Calculated properties

Ac$_{2}$FeInO$_{6}$ (space group C2/m) was studied in r²SCAN+U, where its effective mass of electrons equals 21.00 m₀.
Hg$_{2}$MgTe$_{3}$ (space group Cc) was studied in r²SCAN+rVV10, where its effective mass of electrons equals 0.08 m₀.